Crystal  Symmetry  System  Theory  Remark  Result  experiment
cubic Al3Sc (scandium trialuminide)  Pm-3m, no. 221  migration of the Cl interstitial  r2SCAN meta-GGA  not checked against measurements  migration barrier for diffusion in three dimensions (without zero-point energy) 0.50 eV; migration barrier for diffusion in three dimensions (with zero-point energy) 0.51 eV  -
CH2 adsorbed on bare α-Al2O3(0001)  -  coverage 0.73 per nm², intact  RPBE-D3//r2SCAN+rVV10  not checked against measurements  adsorption energy (negative if bound) -2.88 eV  -
O(2×1)/Mo(110) with threefold-hollow adsorption at θ_O = 0.5  -  surface Mo atom (bonded to O and 10 Mo, and to C of the adsorbate; 1.1 Å below the adsorbate-free surface's top heavy atom; one of 2 alike) beside intact adsorbed hexafluorobutadiene, coverage 0.89 per nm²  RPBE ΔSCF on r2SCAN+rVV10 geometries  its lab check passed, but had no case like this; a bond of the surface opens  core-level Mo 3d5/2 binding energy (from the Fermi level, calibrated to one measured line) 227.93 eV; core-level Mo 3d5/2 binding-energy shift (relative to the substrate's own line) 0.03 eV  -
amorphous oxide with a metal composition of In:Ga:Zn = 2:1:1  -  O atom (bonded to 2 In and 1 Ga; 1.78 Å from the defect) at interstitial H (charge -1; as a hydroxyl; nearest metals Zn at 2.5 Å, Ga at 2.8 Å, In at 2.8 Å, In at 3.0 Å and In at 3.0 Å)  r2SCAN meta-GGA  not checked against measurements; a learned potential made the glass; it may ionize in a larger cell; metals trap two of the electrons, and in HSE06 such forms are almost never as stable as charge +1; without the cell's charged background, about 0.2 eV higher per unit of positive charge; with the core hole its sign may differ  initial-state O 1s binding-energy shift (relative to its element's mean in the defect-free film) 0.01 eV; initial-state O 1s binding-energy shift (relative to the same atom without the defect) 0.23 eV  -
two-atom system of uncharged Lu and Pt in free space  -  lowest electronic state found, relative to the separate atoms  scalar-relativistic LDA  not checked against measurements; lacks spin-orbit coupling, which matters here  interaction energy (1.8 Å apart) -1.925 eV; interaction energy (2 Å apart) -5.687 eV  -
IrSi  Pnma  -  PBEsol on rescaled r2SCAN geometries  -  energy of formation -0.74 eV per atom  formation enthalpy = -134 kJ/mol (298 K)
O2 on a free-standing WSe2 monolayer  -  coverage 0.66 per nm², intact  RPBE-D3//r2SCAN+rVV10  not checked against measurements  adsorption energy (negative if bound) -0.10 eV  -
MoOI2_ads → MoI2_ads + O_ads on silicon-terminated Mo3Si(110)  -  -  optB88-vdW//rev-vdW-DF2  the same calculation in rev-vdW-DF2 missed its lab check; the saddle has no imaginary mode on a rigid slab  activation barrier from the adsorbed reactant 0.84 eV  -
clean (111) surface of rhodium  -  Cl atom (in BCl2; bonded to B, and to Rh of the surface; one of 2 alike) of reacted BCl3 (split into BCl2 (on Rh) and Cl (on Rh)), coverage 1.01 per nm²  PBEsol ΔSCF on r2SCAN+rVV10 geometries  not checked against measurements; other products may be lower  core-level Cl 2p3/2 binding-energy shift (relative to Cl bonded to B in gaseous BCl3, after adding the adsorbate-free surface's work function) -2.73 eV  -
silicon-rich amorphous SiN:H containing 13 at.% hydrogen (modeled as Si52N56H16)  -  reaction Si-N + NH3 → Si-NH2 + H-N of one molecule with one Si-N bond, at one 1.83 Å bond picked for a low product, with the attacked Si bonded to 3 N and 1 Si, and the leaving N to 3 Si at angles of 114° and 125° to the bond  r2SCAN+rVV10  this method missed its lab check on reaction energies; the glass is a bond-switching model  reaction energy (from the free gas and the empty glass, negative if favourable) -0.84 eV  -
RuO4/RuAl(110) adsorption system with a bare substrate  -  coverage 1.00 per nm², intact  r2SCAN+rVV10  this method missed its lab check; partly dissociated, with a bond stretched by over 18%; at best metastable, as a reacted form is lower in r2SCAN+rVV10  adsorption energy (negative if bound) -6.37 eV  -
WOI adsorbate on the silicon-terminated (112) face of tetragonal-phase WSi2  -  -  RPBE//rev-vdW-DF2  the same calculation in rev-vdW-DF2 missed its lab check on binding energies  harmonic free energy of adsorption at 10 Pa (200 °C) -3.53 eV; harmonic free energy of adsorption at 10 Pa (300 °C) -3.22 eV; harmonic free energy of adsorption at 10 Pa (400 °C) -2.92 eV  -